Simulation summary

formula & system & functional & remark & electronic energy of the first transition state relative to the separated reactants (Hf-O forms) [kJ/mol] \\
\hline
cleavage of the Hf–O bond by H2O2 (O–O bond retained) in water for the Hf(OH)2F-OHf(OH)3 cluster model of HfO2 & 3 extra explicit H2O, [etchant] = 1 M, incoming ligand coordinates to the metal first & ωB97M-V/SMD//B3LYP-D4 & this method missed its lab check; no saddle was found, so a constrained structure stands in for it; includes the metal's uptake of water; the metal may hold too few waters; forms with a further bridge, which can be much lower, were left out & -124.3 \\